Computed values

[HSE06 + one-dimensional multiphonon theory] Ga1 N1, calcium incorporated on the gallium sublattice next to silicon incorporated on the gallium sublattice (Ca_{Ga}–Si_{Ga}), overall spin moment 1 μB when the defect charge is +1, 0 μB when it is 0 (remark: such values missed their lab check badly, and real capture can be far faster): hole trapping cross-section at 300 K, direct multiphonon mechanism, trap charge 0 before capture = 4.9e-15 cm², hole trapping cross-section at 150 K, direct multiphonon mechanism, trap charge 0 before capture = 5e-15 cm², hole trapping cross-section at 450 K, direct multiphonon mechanism, trap charge 0 before capture = 4.8e-15 cm², direct multiphonon hole capture coefficient at 300 K for the defect in charge state 0 = 4.9e-08 cm³/s, activation energy of the hole capture cross section near 300 K for charge state 0 = 0.00 eV
[DD-r²SCAN + one-dimensional multiphonon theory with HSE06 coupling] rutile GeO2 (space group P42/mnm), vacancy of O, net spin 0 μB at charge +2 and 1 μB at charge +1 (remark: one charge is never the lowest (negative U); from an extrapolated curve; near or past the s-wave limit, so it only shows fast capture; such values missed their lab check badly, and real capture can be far faster): electron-capture cross section of the +2 charge state at 300 K, direct multiphonon process = 4.9e-12 cm²
[HISS + one-dimensional multiphonon theory with HSE06 coupling] Al1 N1, calcium incorporated on the aluminum sublattice next to a vacancy on the nitrogen sublattice (Ca_{Al}–V_{N}), overall spin moment 0 μB when the defect charge is +2, 1 μB when it is +1 (remark: such values missed their lab check badly, and real capture can be far faster): hole trapping cross-section at 300 K, direct multiphonon mechanism, trap charge +1 before capture = 3.4e-20 cm²
[r²SCAN + one-dimensional multiphonon theory with HSE06 coupling] C (space group Fd-3m), yttrium at a substitutional site (Y_{C}), overall spin moment 0 μB when the defect charge is +1, 1 μB when it is 0 (remark: the spin is unsure; may be a broken-symmetry spin state; from an extrapolated curve; other routes probably dominate; such values missed their lab check badly, and real capture can be far faster): hole trapping cross-section at 300 K, direct multiphonon mechanism, trap charge 0 before capture = 4.8e-21 cm²